r2SCAN + transition-state theory with r2SCAN vibrations run on orthorhombic NiSi (nickel silicide) (space group Pnma), off-stoichiometric, +0.2 at.% Ni (remark: this method missed its lab check on diffusion in compounds; a lower path may exist) finished: diffusion activation energy Q in the a direction at 300 °C for net transport of entire formula units (not tracer diffusion) = 2.14 eV, log10 of the mass-transport (not tracer) diffusion coefficient of whole formula units in cm²/s at 100 °C along the a axis = -32.6, log10 of the mass-transport (not tracer) diffusion coefficient of whole formula units in cm²/s at 300 °C along the a axis = -22.6, log10 of the mass-transport (not tracer) diffusion coefficient of whole formula units in cm²/s at 400 °C along the a axis = -19.8, frequency factor D0 for net diffusion of complete formula units along [100], not tracer diffusion = 0.0002 cm²/s, ΔV* for diffusion of whole formula units ∥ a (net transport, not tracer) = 0.97 atomic volumes